DFT results

crystal  system  theory  remark  result
an O vacancy in amorphous InGaZnO4 of low density (4.75 g/cm³)  mean over O sites bonded to 1 Ga + 2 Zn  r²SCAN  a learned potential made the glass; not checked against measurements  ΔE_site relative to the average oxygen site (charge +2) -0.12 eV
oxygen vacancy (V_O) in amorphous indium gallium zinc oxide with In:Ga:Zn = 1:1:2  mean over O sites coordinated by 1 In and 3 Zn  r²SCAN  a learned potential made the glass; not checked against measurements  ΔE_site relative to the average oxygen site (charge +2) -0.10 eV
O vacancy in amorphous In–Zn–O with a cation ratio In:Zn of 5:1  mean over O sites coordinated by 3 In and 1 Zn  r²SCAN  a learned potential made the glass; not checked against measurements  ΔE_site relative to the average oxygen site (charge +2) -0.02 eV
oxygen vacancy (V_O) in amorphous indium gallium zinc oxide with In:Ga:Zn = 5:1:6  mean for O sites with a first coordination shell of 2 In, 1 Ga and 1 Zn  r²SCAN  a learned potential made the glass; not checked against measurements  ΔE_site relative to the average oxygen site (charge +2) 0.05 eV
interstitial hydrogen in amorphous indium gallium oxide (In:Ga = 1:5)  average for O sites with 4 Ga nearest neighbors  r²SCAN  a learned potential made the glass; not checked against measurements  ΔE_site relative to the average oxygen site (charge +1) 0.12 eV
oxygen vacancy (V_O) in amorphous indium gallium zinc oxide with In:Ga:Zn = 1:2:1  mean for O sites with a first coordination shell of 2 In, 1 Ga and 1 Zn  r²SCAN  a learned potential made the glass; not checked against measurements  ΔE_site relative to the average oxygen site (charge +2) -0.21 eV
interstitial hydrogen in amorphous indium gallium oxide (In:Ga = 1:2)  mean over O sites coordinated by 2 In and 2 Ga  r²SCAN  a learned potential made the glass; not checked against measurements  ΔE_site relative to the average oxygen site (charge +1) 0.13 eV
an O vacancy in amorphous In-Ga-Zn oxide (In:Ga:Zn = 1:3:2)  mean over O sites bonded to 1 Ga + 2 Zn  r²SCAN  a learned potential made the glass; not checked against measurements  ΔE_site relative to the average oxygen site (charge +2) -0.03 eV
hydrogen interstitial defect in amorphous In-Ga-Zn oxide of metal composition In:Ga:Zn = 2:1:2  mean over O sites coordinated by 1 In and 2 Ga  r²SCAN  a learned potential made the glass; not checked against measurements  ΔE_site relative to the average oxygen site (charge +1) 0.18 eV
oxygen vacancy (V_O) in amorphous indium gallium zinc oxide with In:Ga:Zn = 4:2:3  mean for O sites with a first coordination shell of 1 In, 2 Ga and 1 Zn  r²SCAN  a learned potential made the glass; not checked against measurements  ΔE_site relative to the average oxygen site (charge +2) 0.05 eV
O vacancy in amorphous Ga–Zn–O with a cation ratio Ga:Zn of 1:1  mean over O sites coordinated by 1 Ga and 2 Zn  r²SCAN  a learned potential made the glass; not checked against measurements  ΔE_site relative to the average oxygen site (charge +2) -0.11 eV
O vacancy in amorphous In–Zn–O with a cation ratio In:Zn of 1:1  average for O sites with 4 Zn nearest neighbors  r²SCAN  a learned potential made the glass; not checked against measurements  ΔE_site relative to the average oxygen site (charge +2) -0.19 eV
an O vacancy in amorphous In-Ga-Zn oxide (In:Ga:Zn = 3:1:2)  mean over O sites bonded to 1 In + 2 Zn  r²SCAN  a learned potential made the glass; not checked against measurements  ΔE_site relative to the average oxygen site (charge +2) 0.06 eV